Calculated properties

Task: estimate the PBE result for OV⁰ with C at a back site in 3C-SiC strained by (−2%, −0.9%, −2%).
Answer: no-phonon line energy 1.334 eV, Huang–Rhys vibronic coupling parameter S 1.55 and excited-state radiative lifetime 27.2 ns

Q: What does ΔSCF r²SCAN give for OV (q = 0) in 3C-SiC with strain components (+0.3%, +0.3%, 0%)?
A: The no-phonon line energy is 1.138 eV.